homogeneous gas-phase step Rh(Me-amd)(CO)2 + CH3 ⟶ Rh(CH3NC(CH2)NCH3)(CO)2 + CH4, with Me-amd = N,N'-dimethylacetamidinate, Me-amd: N,N'-dimethylacetamidinate by transition-state theory with Eckart tunneling on ωB97M-V//ωB97X-D3(BJ) (remark: not checked against measurements) → log10 of the fraction of collisions leading to reaction at 100 °C (high-pressure limit) -9.6, log10 of the fraction of collisions leading to reaction at 200 °C (high-pressure limit) -8.8, log10 of the fraction of collisions leading to reaction at 300 °C (high-pressure limit) -8.1, log10 of the fraction of collisions leading to reaction at 400 °C (high-pressure limit) -7.6
the gas-phase protolysis IrCl3 + HN(CH3)2 → Ir(N(CH3)2)Cl2 + HCl by transition-state theory with Eckart tunneling on ωB97M-V//ωB97X-D3(BJ) (remark: this method missed its lab check on rates; needs a change of spin, so may be far slower; overstated, as the saddle lies below the reactants; the pair may be trapped as a complex; strong spin-orbit coupling is left out) → log10 of the per-collision reaction probability at 100 °C for the triplet pathway in the high-pressure limit -1.7, log10 of the per-collision reaction probability at 200 °C for the triplet pathway in the high-pressure limit -2.4, log10 of the per-collision reaction probability at 300 °C for the triplet pathway in the high-pressure limit -2.9, log10 of the per-collision reaction probability at 400 °C for the triplet pathway in the high-pressure limit -3.1
protonolysis reaction SiH3Br(g) + H2(g) → SiH4(g) + HBr(g) by transition-state theory with Eckart tunneling on ωB97M-V//ωB97X-D3(BJ) (remark: this method missed its lab check on rates) → log10 of the fraction of collisions leading to reaction at 100 °C (high-pressure limit) -34.0, log10 of the fraction of collisions leading to reaction at 200 °C (high-pressure limit) -27.4, log10 of the fraction of collisions leading to reaction at 300 °C (high-pressure limit) -23.1, log10 of the fraction of collisions leading to reaction at 400 °C (high-pressure limit) -20.1
gas-phase protolysis Rh(EtCp)(CO)2 + PH3 → Rh(PH2)(CO)2 + EtCpH, EtCpH: 1-ethylcyclopentadiene by transition-state theory with Eckart tunneling on ωB97M-V//ωB97X-D3(BJ) (remark: this method missed its lab check on rates) → log10 of the fraction of collisions leading to reaction at 100 °C (high-pressure limit) -19.2, log10 of the fraction of collisions leading to reaction at 200 °C (high-pressure limit) -16.1, log10 of the fraction of collisions leading to reaction at 300 °C (high-pressure limit) -14.1, log10 of the fraction of collisions leading to reaction at 400 °C (high-pressure limit) -12.7
vapor-phase oxidative addition (OA) step IrCl(CO)2 + CH3OH → IrH(CH3O)Cl(CO)2 by transition-state theory with Eckart tunneling on ωB97M-V//ωB97X-D3(BJ) (remark: this method missed its lab check on rates; may be far slower at low pressure; the pair may be trapped as a complex) → log10 of the fraction of collisions leading to reaction at 100 °C (high-pressure limit) -10.4, log10 of the fraction of collisions leading to reaction at 200 °C (high-pressure limit) -9.4, log10 of the fraction of collisions leading to reaction at 300 °C (high-pressure limit) -8.7, log10 of the fraction of collisions leading to reaction at 400 °C (high-pressure limit) -8.2
gas-phase protolysis of the aluminum complex Al(N(CH3)2)3 by CH3SH to give Al(N(CH3)2)2(CH3S) + HN(CH3)2 by transition-state theory with Eckart tunneling on ωB97M-V//ωB97X-D3(BJ) (remark: this method missed its lab check on rates; overstated, as the saddle lies below the reactants) → log10 of the fraction of collisions leading to reaction at 100 °C (high-pressure limit) -3.5, log10 of the fraction of collisions leading to reaction at 200 °C (high-pressure limit) -3.9, log10 of the fraction of collisions leading to reaction at 300 °C (high-pressure limit) -4.1, log10 of the fraction of collisions leading to reaction at 400 °C (high-pressure limit) -4.2
gas-phase reaction Ir(acac)(COD) + SiH2Cl2 → IrH(SiHCl2)(acac)(COD), acac: acetylacetonate, cod: 1,5-cyclooctadiene by transition-state theory with Eckart tunneling on ωB97M-V//ωB97X-D3(BJ) (remark: this method missed its lab check on rates; overstated, as the saddle lies below the reactants; may be far slower at low pressure) → log10 of the fraction of collisions leading to reaction at 100 °C (high-pressure limit) -6.9, log10 of the fraction of collisions leading to reaction at 200 °C (high-pressure limit) -6.8, log10 of the fraction of collisions leading to reaction at 300 °C (high-pressure limit) -6.8, log10 of the fraction of collisions leading to reaction at 400 °C (high-pressure limit) -6.7
the gas-phase ligand exchange InF3 + GeH4 → InHF2 + GeH3F by transition-state theory with Eckart tunneling on ωB97M-V//ωB97X-D3(BJ) (remark: not checked against measurements) → log10 of the fraction of collisions leading to reaction at 100 °C (high-pressure limit) -5.0, log10 of the fraction of collisions leading to reaction at 200 °C (high-pressure limit) -4.7, log10 of the fraction of collisions leading to reaction at 300 °C (high-pressure limit) -4.4, log10 of the fraction of collisions leading to reaction at 400 °C (high-pressure limit) -4.2
gas-phase protolysis Rh(EtCp)(CO)2 + CH3SH → Rh(CH3S)(CO)2 + EtCpH, EtCpH: 1-ethylcyclopentadiene by transition-state theory with Eckart tunneling on ωB97M-V//ωB97X-D3(BJ) (remark: this method missed its lab check on rates; part of the path wasn't followed, so the barrier may be higher) → log10 of the fraction of collisions leading to reaction at 100 °C (high-pressure limit) -17.0, log10 of the fraction of collisions leading to reaction at 200 °C (high-pressure limit) -14.6, log10 of the fraction of collisions leading to reaction at 300 °C (high-pressure limit) -13.1, log10 of the fraction of collisions leading to reaction at 400 °C (high-pressure limit) -11.9
protonolysis reaction CoCl2(g) + HCOOH(g) → Co(HCOO)Cl(g) + HCl(g) by transition-state theory with Eckart tunneling on ωB97M-V//ωB97X-D3(BJ) (remark: this method missed its lab check on rates; overstated, as the saddle lies below the reactants) → log10 of the fraction of collisions leading to reaction at 100 °C (high-pressure limit) -1.5, log10 of the fraction of collisions leading to reaction at 200 °C (high-pressure limit) -1.9, log10 of the fraction of collisions leading to reaction at 300 °C (high-pressure limit) -2.2, log10 of the fraction of collisions leading to reaction at 400 °C (high-pressure limit) -2.4
the gas-phase reaction Hf(CH3)2Cp2 + SiCl(OSiH3)3 → Hf(CH3)2CpCl + Si(OSiH3)3(cyclo[CHCHCHCHCH]), second reactant: a molecular model of a chloride; surface modeled: silica by transition-state theory with Eckart tunneling on ωB97M-V//ωB97X-D3(BJ) (remark: not checked against measurements) → log10 of the fraction of collisions leading to reaction at 100 °C (high-pressure limit) -28.8, log10 of the fraction of collisions leading to reaction at 200 °C (high-pressure limit) -24.4, log10 of the fraction of collisions leading to reaction at 300 °C (high-pressure limit) -21.5, log10 of the fraction of collisions leading to reaction at 400 °C (high-pressure limit) -19.5
vapor-phase ligand metathesis of TaI5 with SiCl4 giving TaClI4 and SiCl3I by transition-state theory with Eckart tunneling on ωB97M-V//ωB97X-D3(BJ) (remark: not checked against measurements) → log10 of the fraction of collisions leading to reaction at 100 °C (high-pressure limit) -19.2, log10 of the fraction of collisions leading to reaction at 200 °C (high-pressure limit) -16.4, log10 of the fraction of collisions leading to reaction at 300 °C (high-pressure limit) -14.6, log10 of the fraction of collisions leading to reaction at 400 °C (high-pressure limit) -13.3
the gas-phase protolysis GeCl4 + H2O2 → GeCl3OOH + HCl by transition-state theory with Eckart tunneling on ωB97M-V//ωB97X-D3(BJ) (remark: this method missed its lab check on rates) → log10 of the fraction of collisions leading to reaction at 100 °C (high-pressure limit) -17.7, log10 of the fraction of collisions leading to reaction at 200 °C (high-pressure limit) -14.9, log10 of the fraction of collisions leading to reaction at 300 °C (high-pressure limit) -13.0, log10 of the fraction of collisions leading to reaction at 400 °C (high-pressure limit) -11.7
gas-phase protolysis WH2Cp2 + PH3 → WH2(PH2)Cp + CpH by transition-state theory with Eckart tunneling on ωB97M-V//ωB97X-D3(BJ) (remark: this method missed its lab check on rates) → log10 of the fraction of collisions leading to reaction at 100 °C (high-pressure limit) -31.4, log10 of the fraction of collisions leading to reaction at 200 °C (high-pressure limit) -25.6, log10 of the fraction of collisions leading to reaction at 300 °C (high-pressure limit) -21.9, log10 of the fraction of collisions leading to reaction at 400 °C (high-pressure limit) -19.2
protonolysis reaction BBr(OCH3)2(g) + CH3OH(g) → B(OCH3)3(g) + HBr(g) by transition-state theory with Eckart tunneling on ωB97M-V//ωB97X-D3(BJ) (remark: this method missed its lab check on rates; overstated, as the saddle lies below the reactants) → log10 of the fraction of collisions leading to reaction at 100 °C (high-pressure limit) -6.3, log10 of the fraction of collisions leading to reaction at 200 °C (high-pressure limit) -6.3, log10 of the fraction of collisions leading to reaction at 300 °C (high-pressure limit) -6.2, log10 of the fraction of collisions leading to reaction at 400 °C (high-pressure limit) -6.1
gas-phase reaction of Si(CH3)3(N(CH3)2) and GeH4 yielding SiH(CH3)3 and GeH3N(CH3)2 by transition-state theory with Eckart tunneling on ωB97M-V//ωB97X-D3(BJ) (remark: not checked against measurements) → log10 of the fraction of collisions leading to reaction at 100 °C (high-pressure limit) -29.3, log10 of the fraction of collisions leading to reaction at 200 °C (high-pressure limit) -24.3, log10 of the fraction of collisions leading to reaction at 300 °C (high-pressure limit) -21.0, log10 of the fraction of collisions leading to reaction at 400 °C (high-pressure limit) -18.6
gas-phase reaction Hf(CH3O)3Cp + cyclo[OSiH2OSiH2OSiH2] → Hf(OSiH2OSiH2OSiH2OCH3)(CH3O)2Cp, second reactant: a molecular model of a siloxane ring of three Si; surface modeled: silica by transition-state theory with Eckart tunneling on ωB97M-V//ωB97X-D3(BJ) (remark: not checked against measurements; overstated, as the saddle lies below the reactants) → log10 of the fraction of collisions leading to reaction at 100 °C (high-pressure limit) -2.3
gas-phase ligand exchange TiH(N(CH3)2)2Cl + SiH4 → TiH2(N(CH3)2)2 + SiH3Cl by transition-state theory with Eckart tunneling on ωB97M-V//ωB97X-D3(BJ) (remark: not checked against measurements; a lower saddle may exist; one step's saddle wasn't found in DFT) → log10 of the fraction of collisions leading to reaction at 100 °C (high-pressure limit) -21.9, log10 of the fraction of collisions leading to reaction at 200 °C (high-pressure limit) -18.3, log10 of the fraction of collisions leading to reaction at 300 °C (high-pressure limit) -16.0, log10 of the fraction of collisions leading to reaction at 400 °C (high-pressure limit) -14.3
protonolysis reaction HfCl4(g) + HBr(g) → HfBrCl3(g) + HCl(g) by transition-state theory with Eckart tunneling on ωB97M-V//ωB97X-D3(BJ) (remark: this method missed its lab check on rates) → log10 of the fraction of collisions leading to reaction at 100 °C (high-pressure limit) -7.4, log10 of the fraction of collisions leading to reaction at 200 °C (high-pressure limit) -6.6, log10 of the fraction of collisions leading to reaction at 300 °C (high-pressure limit) -6.0, log10 of the fraction of collisions leading to reaction at 400 °C (high-pressure limit) -5.5
the gas-phase reaction MoH2Cp2 + Si(OCH3)(OSiH3)3 → MoH2(CH3O)Cp + Si(OSiH3)3(cyclo[CHCHCHCHCH]), second reactant: a molecular model of a methoxy group; surface modeled: silica by transition-state theory with Eckart tunneling on ωB97M-V//ωB97X-D3(BJ) (remark: not checked against measurements) → log10 of the fraction of collisions leading to reaction at 100 °C (high-pressure limit) -37.9, log10 of the fraction of collisions leading to reaction at 200 °C (high-pressure limit) -31.7, log10 of the fraction of collisions leading to reaction at 300 °C (high-pressure limit) -27.5, log10 of the fraction of collisions leading to reaction at 400 °C (high-pressure limit) -24.6
gas-phase ligand exchange Sn(N(CH3)2)4 + SiH2Cl2 → Sn(N(CH3)2)3Cl + SiH2ClN(CH3)2 by transition-state theory with Eckart tunneling on ωB97M-V//ωB97X-D3(BJ) (remark: not checked against measurements; part of the path wasn't followed, so the barrier may be higher; a lower saddle may exist; overstated, as the saddle lies below the reactants) → log10 of the fraction of collisions leading to reaction at 100 °C (high-pressure limit) -5.9, log10 of the fraction of collisions leading to reaction at 200 °C (high-pressure limit) -6.0, log10 of the fraction of collisions leading to reaction at 300 °C (high-pressure limit) -6.1, log10 of the fraction of collisions leading to reaction at 400 °C (high-pressure limit) -6.1
the gas-phase protolysis NbBr5 + (CH3)2NNH2 → Nb(CH3N(CH3)NH)Br4 + HBr by transition-state theory with Eckart tunneling on ωB97M-V//ωB97X-D3(BJ) (remark: this method missed its lab check on rates; overstated, as the saddle lies below the reactants) → log10 of the fraction of collisions leading to reaction at 100 °C (high-pressure limit) -4.3, log10 of the fraction of collisions leading to reaction at 200 °C (high-pressure limit) -4.7, log10 of the fraction of collisions leading to reaction at 300 °C (high-pressure limit) -5.0, log10 of the fraction of collisions leading to reaction at 400 °C (high-pressure limit) -5.1
the gas-phase protolysis MoI4 + (CH3)2NNH2 → Mo(CH3N(CH3)NH)I3 + HI by transition-state theory with Eckart tunneling on ωB97M-V//ωB97X-D3(BJ) (remark: this method missed its lab check on rates; overstated, as the saddle lies below the reactants) → log10 of the fraction of collisions leading to reaction at 100 °C (high-pressure limit) -6.0, log10 of the fraction of collisions leading to reaction at 200 °C (high-pressure limit) -6.0, log10 of the fraction of collisions leading to reaction at 300 °C (high-pressure limit) -6.0, log10 of the fraction of collisions leading to reaction at 400 °C (high-pressure limit) -6.0
vapor-phase oxidative addition (OA) step Mo(CO)5 + HBr → MoHBr(CO)5 by transition-state theory with Eckart tunneling on ωB97M-V//ωB97X-D3(BJ) (remark: this method missed its lab check on rates; part of the path wasn't followed, so the barrier may be higher; overstated, as the saddle lies below the reactants; may be far slower at low pressure) → log10 of the fraction of collisions leading to reaction at 100 °C (high-pressure limit) 0.0, log10 of the fraction of collisions leading to reaction at 200 °C (high-pressure limit) -0.1, log10 of the fraction of collisions leading to reaction at 300 °C (high-pressure limit) -0.4, log10 of the fraction of collisions leading to reaction at 400 °C (high-pressure limit) -0.7
the gas-phase ligand exchange B(CH2CH3)(CH3)2 + Zn(C2H5)2 → B(CH2CH3)2(CH3) + Zn(C2H5)(CH3) by transition-state theory with Eckart tunneling on ωB97M-V//ωB97X-D3(BJ) (remark: not checked against measurements) → log10 of the fraction of collisions leading to reaction at 100 °C (high-pressure limit) -9.8, log10 of the fraction of collisions leading to reaction at 200 °C (high-pressure limit) -9.3, log10 of the fraction of collisions leading to reaction at 300 °C (high-pressure limit) -8.9, log10 of the fraction of collisions leading to reaction at 400 °C (high-pressure limit) -8.7
reaction CpNi(NO)(g) + N2H4(g) → Ni(NH2NH)(NO)(g) + C5H6(g) by transition-state theory with Eckart tunneling on ωB97M-V//ωB97X-D3(BJ) (remark: this method missed its lab check on rates; spin-contaminated) → log10 of the fraction of collisions leading to reaction at 100 °C (high-pressure limit) -23.6, log10 of the fraction of collisions leading to reaction at 200 °C (high-pressure limit) -19.4, log10 of the fraction of collisions leading to reaction at 300 °C (high-pressure limit) -16.7, log10 of the fraction of collisions leading to reaction at 400 °C (high-pressure limit) -14.7
the gas-phase ligand exchange Pt(CH3)3Cp + AlCl3 → Pt(CH3)3Cl + AlCpCl2 by transition-state theory with Eckart tunneling on ωB97M-V//ωB97X-D3(BJ) (remark: not checked against measurements; in ωB97M-V at 300 °C it's limited by the products' separation, so only an upper bound; overstated, as the saddle lies below the reactants) → log10 of the fraction of collisions leading to reaction at 100 °C (high-pressure limit) -12.4, log10 of the fraction of collisions leading to reaction at 200 °C (high-pressure limit) -9.5, log10 of the fraction of collisions leading to reaction at 300 °C (high-pressure limit) -7.6, log10 of the fraction of collisions leading to reaction at 400 °C (high-pressure limit) -6.4
gas-phase insertion reaction of GeH2 with SiH(CH3)3 giving CH3Si(CH3)2GeH3 by transition-state theory with Eckart tunneling on ωB97M-V//ωB97X-D3(BJ) (remark: this method missed its lab check on rates; a lower saddle may exist; overstated, as the saddle lies below the reactants; may be far slower at low pressure) → log10 of the fraction of collisions leading to reaction at 100 °C (high-pressure limit) -0.9, log10 of the fraction of collisions leading to reaction at 200 °C (high-pressure limit) -1.5, log10 of the fraction of collisions leading to reaction at 300 °C (high-pressure limit) -1.9, log10 of the fraction of collisions leading to reaction at 400 °C (high-pressure limit) -2.2
the gas-phase oxidative addition Cu(acac) + SiH2Cl2 → CuH(SiHCl2)(acac), acac: acetylacetonate by transition-state theory with Eckart tunneling on ωB97M-V//ωB97X-D3(BJ) (remark: this method missed its lab check on rates; a lower saddle may exist; needs a change of spin, so may be far slower; may be far slower at low pressure; a path in another spin may be far faster) → log10 of the per-collision reaction probability at 100 °C for the triplet pathway in the high-pressure limit -36.9, log10 of the per-collision reaction probability at 200 °C for the triplet pathway in the high-pressure limit -30.3, log10 of the per-collision reaction probability at 300 °C for the triplet pathway in the high-pressure limit -25.9, log10 of the per-collision reaction probability at 400 °C for the triplet pathway in the high-pressure limit -22.9
gas-phase oxidative addition Rh[MeNC(Me)NMe](CO)2 + CH3CH2I → Rh[MeNC(Me)NMe](C2H5)I(CO)2, Me-amd: N,N'-dimethylacetamidinate by transition-state theory with Eckart tunneling on ωB97M-V//ωB97X-D3(BJ) (remark: this method missed its lab check on rates; may be far slower at low pressure; backside and radical paths weren't searched) → log10 of the fraction of collisions leading to reaction at 100 °C (high-pressure limit) -29.0, log10 of the fraction of collisions leading to reaction at 200 °C (high-pressure limit) -24.1, log10 of the fraction of collisions leading to reaction at 300 °C (high-pressure limit) -21.0, log10 of the fraction of collisions leading to reaction at 400 °C (high-pressure limit) -18.7
protonolysis reaction BCl(CH3)2(g) + HCl(g) → BCl2CH3(g) + CH4(g) by transition-state theory with Eckart tunneling on ωB97M-V//ωB97X-D3(BJ) (remark: this method missed its lab check on rates) → log10 of the fraction of collisions leading to reaction at 100 °C (high-pressure limit) -19.5, log10 of the fraction of collisions leading to reaction at 200 °C (high-pressure limit) -16.4, log10 of the fraction of collisions leading to reaction at 300 °C (high-pressure limit) -14.2, log10 of the fraction of collisions leading to reaction at 400 °C (high-pressure limit) -12.7
gas-phase reaction of platinum acetylacetonate, Pt(acac)2, with atomic oxygen to form Pt(CH3C(O)CHC(CH2)O)(acac) and OH, acac: acetylacetonate by transition-state theory with Eckart tunneling on ωB97M-V//ωB97X-D3(BJ) (remark: not checked against measurements) → log10 of the fraction of collisions leading to reaction at 100 °C (high-pressure limit) -4.8, log10 of the fraction of collisions leading to reaction at 200 °C (high-pressure limit) -4.4, log10 of the fraction of collisions leading to reaction at 300 °C (high-pressure limit) -4.0, log10 of the fraction of collisions leading to reaction at 400 °C (high-pressure limit) -3.8